Calculated properties

Crystal & Space group & Functional & Result \\
\hline
AgY$_{5}$ & P4/mmm, #123 & MACE-MPA-0 (machine-learned potential) & elastic stiffness coefficient c$_{44}$ 29.53 GPa; Poisson's ratio (Voigt–Reuss–Hill average) 0.286; polycrystalline P-wave velocity 3.774 km s⁻¹; transverse wave speed c$_{T}$ in a polycrystalline solid 2.067 km s⁻¹; Debye temperature Θ$_{D}$ from the average sound velocity 220.9 K \\
ZnInAsSe & R3m & PET-MAD-S 1.6+D3(BJ) (machine-learned potential) & elastic stiffness coefficient c$_{44}$ 22.64 GPa; Poisson's ratio (Voigt–Reuss–Hill average) 0.309; polycrystalline P-wave velocity 4.086 km s⁻¹; transverse wave speed c$_{T}$ in a polycrystalline solid 2.148 km s⁻¹; Debye temperature Θ$_{D}$ from the average sound velocity 243.4 K \\
Cu$_{7}$Ag & I4/mmm, #139 & MACE-MPA-0 (machine-learned potential) & elastic stiffness coefficient c$_{44}$ 69.64 GPa; Poisson's ratio (Voigt–Reuss–Hill average) 0.342; polycrystalline P-wave velocity 4.511 km s⁻¹; transverse wave speed c$_{T}$ in a polycrystalline solid 2.211 km s⁻¹; Debye temperature Θ$_{D}$ from the average sound velocity 316.0 K \\
In3GaN4 & I-42m & PBEsol & elastic stiffness coefficient c$_{44}$ 93.15 GPa; Poisson's ratio (Voigt–Reuss–Hill average) 0.313; Vickers hardness predicted by an empirical model 9.444 GPa; polycrystalline P-wave velocity 5.812 km s⁻¹; transverse wave speed c$_{T}$ in a polycrystalline solid 3.034 km s⁻¹; Debye temperature Θ$_{D}$ from the average sound velocity 415.7 K \\